{"formula": "K₂HgTe₂", "sg": "Ibam", "case": "Sb at the Te position (SbTe), substitution level 1/12", "xc": "DFT-r2SCAN", "net spin magnetic moment per cell [Bohr magnetons]": 1, "maximum site-projected spin moment [Bohr magnetons]": 0.404}